DFT results

crystal	symmetry	case	functional	remark	static εr	experimental value
Ca2Zn3CdSe2Te4	C2	-	DFT-PBEsol	doubtful	10.2	-
Au2Cs3I	P4/mmm	-	DFT-r2SCAN	-	7.9	-
K3Sc3Se2STe3	Cm	+0.8% uniaxial strain along [100]	DFT-r2SCAN	-	14.4	-
O6PbSn2Sr	R3	uniaxial strain ε = +1.6% along [0001]	DFT-PBEsol	-	14.6	-
InO4Rb2Tl	P2/m	under biaxial strain of +1% in the (010) plane	DFT-PBEsol	-	13.4	-
O6PbRaS	P312	-	DFT-PBEsol	-	15.8	-
AlPS2Se2	C2	-	DFT-r2SCAN	-	7.5	-
As3PSr6	Cm	-	DFT-PBEsol	doubtful	17.7	-
CdF2I2Rb2	I4/mmm	under biaxial strain of -1% in the (001) plane	DFT-r2SCAN	-	6.9	-
Al4GaN5	Immm	under biaxial strain of -2.4% in the (001) plane	DFT-PBEsol	-	19.6	-
AgAsLi2S4	I-42m	-	DFT-r2SCAN	-	7.7	-
NaSr2AcTe2Se2	P2/m	+2% uniaxial strain along [010]	DFT-r2SCAN	-	14.2	-
MgO	P42/mnm	-	r2SCAN+D3(BJ)	-	5.4	MgO (phase not stated): static permittivity 9.65 (298 K, 10 kHz to 1 MHz)
Ca3AsBr3	Pm-3m	-	DFT-r2SCAN	-	9.9	-
O3Sn2	P21/c	-	DFT-r2SCAN	-	17.3	-
F2HLi3	Immm	-	DFT-r2SCAN	-	9.4	-